Calculated properties

According to PBEsol, Al4InN2As3 in R3m has a formation energy per atom of -0.34 eV atom⁻¹. According to HSE06, Hg3Ni2Zr in P6/mmm has a formation energy per atom of 0.21 eV atom⁻¹. At the r2SCAN+SOC level, Zn2Ag2Ca3P4 in P-3m1 shows a formation energy per atom of -0.82 eV atom⁻¹. According to r²SCAN, Pb2Cd2SeTe3 in P3m1 has a formation energy per atom of -0.46 eV atom⁻¹.